ωB97M-V/C-PCM//B3LYP-D4 run on Ge–Ge bond scission in GeH(GeH₃)₂-GeH₃ (Ge cluster model) by aqueous HF₂⁻ in the presence of NH₄⁺, explicit solvation by 3 extra waters, 1 molar etchant in preassociated form, direct channel, not via an adduct (remark: this method missed its lab check) finished: Gibbs free energy of association of the separated reactants into the reactant complex at 25 °C = 49.4 kJ mol⁻¹, Gibbs free energy of the intermediate (bond cleaved, new group on the central atom) relative to the separated reactants at 25 °C = 161.1 kJ mol⁻¹, ΔGPC relative to isolated reactants (T = 25 °C) = 59.9 kJ mol⁻¹